Computed values

We ran the study of doping limits (r2SCAN+rVV10, against HSE06's band edges) on stannite SnHgCu2S4 and found that its p-type Fermi-level pinning energy above the valence-band maximum is 0.13 eV and its n-type Fermi-level limit below EC is 0.12 eV.

When zirconium tin oxide (Zr3SnO8) (space group No. 1) is calculated with the study of doping limits (r2SCAN, against HSE06's band edges), the p-type Fermi-level pinning energy above the valence-band maximum is 1.23 eV and the n-type Fermi-level limit below EC is 0.68 eV.

When copper magnesium indium selenide (CuMg2InSe4) (space group No. 121) is calculated with the study of doping limits (r2SCAN, against HSE06's band edges), the p-type Fermi-level pinning energy above the valence-band maximum is 0.66 eV, the n-type Fermi-level limit below EC is 0.20 eV and the min(n-type doping limit below CBM, p-type doping limit above VBM) is 0.20 eV.

When TiGeO4 (space group No. 109) is calculated with the study of doping limits (r2SCAN+rVV10, against HSE06's band edges), the p-type Fermi-level pinning energy above the valence-band maximum is 1.00 eV and the n-type Fermi-level limit below EC is -0.27 eV.

We ran the study of doping limits (r2SCAN, against HSE06's band edges) on Al4SiC4 (space group No. 62) and found that its p-type Fermi-level pinning energy above the valence-band maximum is 1.14 eV, its n-type Fermi-level limit below EC is 0.49 eV and its max(n-type doping limit below CBM, p-type doping limit above VBM) is 1.14 eV.

We ran the study of doping limits (r2SCAN+rVV10, against HSE06's band edges) on Ge2SiSe6 (space group No. 122) and found that its p-type Fermi-level pinning energy above the valence-band maximum is -0.24 eV, its n-type Fermi-level limit below EC is 0.21 eV and its max(n-type doping limit below CBM, p-type doping limit above VBM) is 0.21 eV.

We ran the study of doping limits (r2SCAN, against HSE06's band edges) on orthorhombic zinc germanium nitride and found that its p-type Fermi-level pinning energy above the valence-band maximum is 1.24 eV, its n-type Fermi-level limit below EC is -0.02 eV and its max(n-type doping limit below CBM, p-type doping limit above VBM) is 1.24 eV.

We ran the study of doping limits (r2SCAN+rVV10, against HSE06's band edges) on copper zinc indium sulfide (Cu2ZnIn2S5) (space group No. 20) and found that its p-type Fermi-level pinning energy above the valence-band maximum is 0.19 eV, its n-type Fermi-level limit below EC is 0.23 eV and its min(n-type doping limit below CBM, p-type doping limit above VBM) is 0.19 eV.

We ran the study of doping limits (r2SCAN+rVV10, against HSE06's band edges) on lanthanum diselenide (space group No. 14) and found that its p-type Fermi-level pinning energy above the valence-band maximum is -0.70 eV.

When CaTiGeO5 (space group C2/c) is calculated with the study of doping limits (r2SCAN, against HSE06's band edges), the p-type Fermi-level pinning energy above the valence-band maximum is 1.83 eV.

When La3AsN2 (space group No. 59) is calculated with the study of doping limits (r2SCAN, against HSE06's band edges), the p-type Fermi-level pinning energy above the valence-band maximum is 0.09 eV.

We ran the study of doping limits (r2SCAN, against HSE06's band edges) on Ca2V2O7 (space group C2/m) and found that its p-type Fermi-level pinning energy above the valence-band maximum is 1.74 eV and its n-type Fermi-level limit below EC is 0.04 eV.